First-principles data

Q: What does r2SCAN+D3(BJ) give for C2H6Zn (space group P2_1/c, monoclinic) (under an applied pressure of 8 GPa)?
A: The softest optical mode frequency at q = 0 (negative if unstable) is 76.31 cm^-1.

Q: What does r2SCAN+D3(BJ) give for Pt2TiS2Se4 (space group P3m1, trigonal) (same cell size and shape as HfPt2S2Se4)?
A: The avg. NN distance r_NN is 2.487 Å and the Ti-site bond length averaged over the 6 nearest neighbours is 2.533 Å.

Task: estimate the HSE06+D3 result for SO2 (sulfur dioxide) (space group Cc, monoclinic).
Answer: S-site bond length averaged over the 3 nearest neighbours 1.904 Å

Q: What does MEAM (force field) give for NiFe5Cr (space group R3m, rhombohedral)?
A: The softest optical mode frequency at q = 0 (negative if unstable) is 46.74 cm^-1.